N_Si point defect near the HfO2/Si(001) interface, 8.2 Å deep in Si, interface 2, bottom Si(001)/HfO2 interface
functional: HISS
remark: one site in one model; shallow levels aren't counted
stable defect charge at EF − EV = 0, with EV that of Si: 1 e
defect charge state with the Fermi level at the Si conduction band edge: -1 e

Si vacancy with added 3 H near the interface of HfO2/SiO2 on Si(001), 3.0 Å inside the Si from interface 1, where its top (001) surface meets SiO2
functional: HISS
remark: one site in one model; shallow levels aren't counted
stable defect charge at EF − EV = 0, with EV that of Si: 1 e
defect charge state with the Fermi level at the Si conduction band edge: -1 e